When Zr5AlSn3 [P63/mcm, #193] (r2SCAN structure) is calculated with LAK, the ballistic conductance per unit area across the (0001) plane is 0.491 ×10¹⁵ S/m², the ballistic conductance per unit area across the (10-10) plane is 0.239 ×10¹⁵ S/m², the ballistic conductance per unit area across the (11-20) plane is 0.242 ×10¹⁵ S/m² and the ballistic conductance per unit area across the (10-11) plane is 0.425 ×10¹⁵ S/m².
We ran r²SCAN + SOC on YNiIn2 [Cmcm, #63] (r2SCAN structure, axes a < c < b) and found that its ballistic conductance per unit area across the (111) plane is 0.430 ×10¹⁵ S/m².